{"formula": "ordered HfI₁.₅Br₁.₅", "sg": "Pm, no. 6", "xc": "PBE+D3(BJ)", "mean distance between the hafnium site and the 8 closest atoms [Å]": 2.860}
{"formula": "Pt₄SiHf₃", "sg": "Pm, no. 6", "xc": "DFT-r2SCAN", "mean distance between the hafnium site and the 8 closest atoms [Å]": 2.859}